Calculated properties

4H-SiC [P63mc], Al on Si's site next to vanadium (V, which isn't a vacancy) on Si's site, 4H polytype, charge -1, spin 1/2, on the hexagonal site of Si and the quasi-cubic site of Si, about Cs symmetry, nucleus: V with 4 C at 1.92 to 1.98 Å, part of the defect and with the most spin by r2SCAN on HSE06 geometries (remark: transition-metal guests' couplings missed their lab check; the orbital term is left out, and may be large) => isotropic hyperfine constant a_iso of vanadium-51 -14.6 MHz, dipolar ⁵¹V hyperfine coupling T (A∥ = a_iso + 2T) -81.3 MHz
tetragonal SrTiO₃ [I4/mcm, tetragonal], substitutional vanadium impurity at the titanium site, charge -1, spin 1, about C1 symmetry, nucleus: V with 6 O at 1.96 to 2.03 Å, part of the defect and with the most spin by DD-PBE0 on HSE06 geometries (remark: transition-metal guests' couplings missed their lab check; some of the distortion may be the host's own; the orbital term is left out, and may be large) => isotropic hyperfine constant a_iso of vanadium-51 -118 MHz, dipolar ⁵¹V hyperfine coupling T (A∥ = a_iso + 2T) 47.6 MHz